Simulation summary

Compound, Case, Method, Remark, Result
bixbyite In2O3, "Rh substitutional on In, charge +1, spin 1/2, on the In site with 6 O at a mean 2.18 Å, about Ci symmetry, nucleus: Rh with 6 O at 1.99 to 2.05 Å, part of the defect and with the most spin", HSE06, -, atomic spin population (Voronoi partitioning) 0.765 electrons; N_s↑ − N_s↓ in the atom's PAW sphere 0.004 electrons; site-projected net spin of p character (PAW sphere) 0.003 electrons; d-orbital spin population in the atom's PAW sphere 0.748 electrons
Al2O3-on-GaN heterostructure with (0001) substrate orientation, N atom (bonded to 1 N at 1.26 Å and 2 Ga at 2.02 to 2.08 Å; 1.6 Å from the defect's centre; 5.7 Å into the GaN from the interface at the N face (000-1) of GaN) at a Ga vacancy (charge +3; 4.2 Å into the GaN from the interface at the N face (000-1) of GaN) in a stack, r²SCAN ΔSCF on HSE06 geometries, atoms' shifts narrowly missed their lab check; one small model of the interface; the glass has partly ordered; atoms move off their sites; not converged with the cell's size, N 1s XPS chemical shift relative to the average binding energy inside defect-free GaN 2.49 eV
gas-phase formation of WBr4Cl and SiH2BrCl from WBr5 and SiH2Cl2 via ligand exchange, -, ωB97X-D3(BJ), -, "d(W–Cl) of the new bond in the first product 2.21 angstrom; W-Cl Mayer BO (bond formed, product 1) 1.25; first product's Hirshfeld charge on tungsten 0.41 e; length of the new silicon–bromine bond in the second reaction product 2.20 angstrom; second-product Mayer bond order for the newly created Si–Br bond 1.18; Hirshfeld partial charge q(Si) in the second product 0.33 e"
"In-Ga-Zn oxide (amorphous, 3:2:1 metal atomic ratio)", "O atom (bonded to 1 In, 1 Ga and 1 Zn; 3.64 Å from the defect) at an O vacancy holding one H (charge -1; as H on metal; the missing O was bonded to 1 In, 2 Ga and 1 Zn; nearest metals Ga at 1.8 Å, Ga at 2.2 Å, In at 2.5 Å, Ga at 3.0 Å and Zn at 3.2 Å)", r2SCAN, "not checked against measurements; a learned potential made the glass; it may ionize in a larger cell; metals trap two of the electrons, and in HSE06 such forms are almost never as stable as charge +1; includes a lasting rearrangement of the glass; without the cell's charged background, about 0.2 eV higher per unit of positive charge; with the core hole its sign may differ", initial-state O 1s core-level shift (CLS) from the mean O binding energy in the defect-free film -0.46 eV; change in the atom's initial-state O 1s binding energy on introducing the defect -0.28 eV
non-polar orthorhombic (Pbcn) HfO2 with N on 3.12% of the anion sites and compensating vacancies on 1.56% of the O sites, "clamped to the polar phase's (001) plane at -2% biaxial strain, in its own lowest orientation, Hf32O61N2 cell", PBEsol, not checked against measurements, minimum pseudocubic lattice parameter 4.919 angstrom; intermediate pseudocubic lattice parameter 5.120 angstrom; longest cell edge in the pseudocubic setting 5.717 angstrom
Ge, "P–vacancy pair (E center), net spin 0 μB at charge -1 and 1 μB at charge -2", DD-r²SCAN, the spin is unsure; depends on the cell's size, configuration coordinate displacement ΔQ for the -1/-2 transition 1.75 amu^½ Å; maximum atomic displacement between charge states -1 and -2 0.08 angstrom
hydroxylated m-HfO2(-111) with 2.3 terminal and 2.3 bridging OH groups per nm², "band of the antisymmetric Hf-O stretch of OH bonded to two Hf (one mode per cell) at the reacting site after the step O-H* + HfI4 → O-HfI3* + HI, 1.3 nm² cell", r²SCAN+rVV10, "such values missed their lab check in r2SCAN+rVV10; the product may have lower forms; less sure, as it couples to atoms that were held", harmonic wavenumber 467 cm^-1
amorphous Ga-Zn mixed oxide with a molar Ga-to-Zn ratio of 5:1, "Ga atom (bonded to 4 O; 2.54 Å from the defect) at two interstitial H from a split H2 (charge 0; as one H on metal and a hydroxyl; the metals nearest to either H are Ga at 1.6 Å, Ga at 2.4 Å, Ga at 2.5 Å, Zn at 2.8 Å and Ga at 3.0 Å)", HSE06 on r²SCAN geometries, such values missed their lab check; a learned potential made the glass, ⁷¹Ga quadrupolar coupling constant C_Q 20.3 MHz